Simulation summary

[HSE06 on r2SCAN geometries] amorphous InGaZnO4, Zn atom (bonded to 4 O; 3.42 Å from the defect) at an O vacancy holding one H (charge +1; as H on metal; the missing O was bonded to 2 In, 1 Ga and 1 Zn; nearest metals Ga at 2.0 Å, In at 2.3 Å, Zn at 2.3 Å, In at 2.4 Å and Zn at 3.3 Å) (remark: such values missed their lab check; a learned potential made the glass): quadrupole coupling C_Q of ⁶⁷Zn = 20.6 MHz